We ran PBEsol ΔSCF on HSE06 geometries on a Ge atom (bonded to 3 Si at 2.37 to 2.42 Å and 1 Ge at 2.38 Å; 3.9 Å from the defect's centre; 4.9 Å into the Si0.75Ge0.25 from the interface) at a Si vacancy (charge -2; 4.8 Å into the Si0.75Ge0.25 from the interface) in a stack of SiO2/Si0.75Ge0.25(001) strained to Si (remark: atoms' shifts narrowly missed their lab check; one small model of the interface; the alloy is an ordered stand-in) and found that its core-level Ge 2p binding-energy shift (relative to the mean line inside the Si0.75Ge0.25 without the defect) is -0.79 eV, its initial-state part of the Ge 2p shift (relative to the mean line inside the Si0.75Ge0.25 without the defect) is -0.76 eV and its final-state (screening) part of the Ge 2p shift (relative to the mean line inside the Si0.75Ge0.25 without the defect) is -0.03 eV.
We ran hybrid DFT (HSE06) on interstitial Fe in 4H-SiC (P63mc) (remark: a lower state may be missing; a charge may not be stable; this method missed its lab check) and found that its lowest stable charge is -2 e.